Calculated properties

## SiO₂(101) (α-cristobalite, 4.9 single silanols/nm²), loss peak (mostly the O-H stretch of weakly hydrogen-bonded OH bonded to Si; the lower in wavenumber of 2 such) in the infrared difference spectrum (after less before, reacting groups only, field normal to the surface, 20 cm-1 line width) of the step O-H* + Hf(OEt)4 → O-Hf(OEt)3* + EtOH, simulation cell of 1.6 nm²
r2SCAN+rVV10 results
remark: not checked against measurements; the product may have lower forms
IIR lost per cell (one line of equal height): 16 km/mol